DFT results

* rocksalt MgO, Na_{Mg}, charge 0, spin 1/2, about Cs symmetry, nucleus: Na with 6 O at 2.17 to 2.23 Å, part of the defect, 2.23 Å from the atom with the most spin: DD-PBE0 on HSE06 geometries (remark: HSE06, which gave the structure, may spread the hole too far; its structure isn't quite that of the measured centre; the isotropic part lacks core polarization) isotropic hyperfine constant A_iso of ²³Na -17.3 MHz, b(²³Na) [A∥ = a + 2b] 4.73 MHz